{"compound": "Cu(111) (clean surface)", "system": "H2O adsorbed on a full inhibitor layer of benzenethiol (bound by PhSH → C6H5S* + ½ H2; 5.4 per nm²), 1.48 nm² cell, gas at 10 Pa", "method": "transition-state theory on rev-vdW-DF2//r2SCAN+rVV10", "remark": "r2SCAN+rVV10 missed its lab check on layers' densities and losses; includes a rearrangement of the surface", "log10 of the equilibrium fractional coverage by the intact molecule, ignoring reactions (250 °C)": -13.9}
{"compound": "amorphous HfO2 surface bearing 6.7 OH groups per nm²", "system": "reaction O-H* + Hf(NMe2)4 → O-Hf(NMe2)3* + HNMe2 (Hf(NMe2)4 = tetrakis(dimethylamido)hafnium) at a full inhibitor layer of butyltrihydroxysilane (bound by Si(nBu)(OH)3 + OH* → SiC4H11O3* + H2O; 4.2 per nm²), 1.19 nm² cell, gas at 10 Pa", "method": "transition-state theory on ωB97M-V//r2SCAN+rVV10", "remark": "not checked against measurements; from a constrained structure, not a true saddle; one patch of a glass that a learned potential made; other bonds change too; the reference layer relaxed to a lower form; with estimated vibrations", "log10 of the rate constant of the reaction from the adsorbed state in s⁻¹ (250 °C)": -44.6}
{"compound": "W(110) (clean surface)", "system": "reaction HfCp(NMe2)3 → Hf(C5H5)(NMe2)2* + NMe2* (HfCp(NMe2)3 = (cyclopentadienyl)tris(dimethylamido)hafnium) at a full inhibitor layer of butanethiol (bound by BuSH → C4H9S* + ½ H2; 6.1 per nm²), 1.48 nm² cell, gas at 10 Pa", "method": "transition-state theory on r2SCAN+rVV10", "remark": "not checked against measurements; from a constrained structure, not a true saddle; with estimated vibrations", "log10 of the prefactor of the reaction from the adsorbed state in s⁻¹ (250 °C)": 8.2, "log10 of the rate constant of the reaction from the adsorbed state in s⁻¹ (250 °C)": -82.4}
{"compound": "clean (100)-oriented TiN surface", "system": "reaction MoO2Cl2 → MoO2Cl* + Cl* at a full inhibitor layer of iodoethane (bound by EtI → C2H5* + I*; 1.7 per nm²), less one molecule per cell,, 1.78 nm² cell, gas at 10 Pa", "method": "transition-state theory on rev-vdW-DF2//r2SCAN+rVV10", "remark": "not checked against measurements; an unconfirmed saddle; its electronic state is in doubt; with estimated vibrations", "Arrhenius activation energy of the reaction from the adsorbed state (400 °C) [eV]": 1.29, "log10 of the rate constant of the reaction from the adsorbed state in s⁻¹ (400 °C)": 3.6, "log10 of the reverse rate constant in s⁻¹ (400 °C)": 10.3, "log10 of the forward rate per site in s⁻¹, ignoring the reverse reaction (400 °C)": 3.5}
{"compound": "bare Ru(10-10)", "system": "reaction MoCl5 → MoCl4* + Cl* at a full inhibitor layer of (dimethylamino)trimethylsilane (bound by SiMe3(NMe2) → SiC5H14N* + ½ H2; 2.2 per nm²), 0.92 nm² cell", "method": "optB88-vdW//r2SCAN+rVV10", "remark": "not checked against measurements; its electronic state is in doubt; r2SCAN+rVV10's magnetism here may be an artefact", "transition-state energy (relative to the separated reactants) [eV]": -4.65, "activation barrier (from the adsorbed state) [eV]": 0.38, "shift of the transition-state energy by the inhibitor (inhibited less uninhibited surface, each at its best site) [eV]": 1.93, "reaction energy (from the separated reactants to the adsorbed products) [eV]": -4.66}
{"compound": "amorphous SiO2 with 4.1 OH per nm²", "system": "reaction Ru(tmm)(CO)3 → Ru(tmm)(CO)2* + CO (Ru(tmm)(CO)3 = tricarbonyl(trimethylenemethane)ruthenium) at a full inhibitor layer of 1,3-diisopropylimidazol-2-ylidene (bound by IiPr + H* → C9H17N2*; 0.7 per nm²), 1.45 nm² cell", "method": "HSE06-D3(BJ)//r2SCAN+rVV10", "remark": "not checked against measurements; an unconfirmed saddle; one patch of a glass that a learned potential made; the slab has a lower form", "transition-state energy (relative to the separated reactants) [eV]": 1.13, "activation barrier (from the adsorbed state) [eV]": 1.83, "shift of the transition-state energy by the inhibitor (inhibited less uninhibited surface, each at its best site) [eV]": 0.19}
{"compound": "amorphous MoO3 with 4.1 OH per nm² (a model of molybdenum's native oxide), carrying the product of O-H* + Mo(NtBu)2(NMe2)2 → O-Mo(NtBu)2(NMe2)* + HNMe2", "system": "reaction Mo(NtBu)2(NMe2)* + H2 → MoH(NtBu)(NHtBu)(NMe2)*, 1.46 nm² cell", "method": "r2SCAN+rVV10", "remark": "not checked against measurements; one patch of a glass that a learned potential made", "reaction energy (from the separated reactants to the adsorbed products) [eV]": -0.44}
{"compound": "Cl- and NH-capped β-Si3N4(0001) (6.0 and 6.0 sites/nm², respectively)", "system": "reaction Cl* + Hf(NMe2)4 → NMe2* + HfCl(NMe2)3 (Hf(NMe2)4 = tetrakis(dimethylamido)hafnium), 1.50 nm² cell", "method": "ωB97M-V//r2SCAN+rVV10", "remark": "r2SCAN+rVV10 missed its lab check on barriers", "activation barrier (from the adsorbed state) [eV]": 1.94, "transition-state energy (relative to the separated reactants) [eV]": 1.25}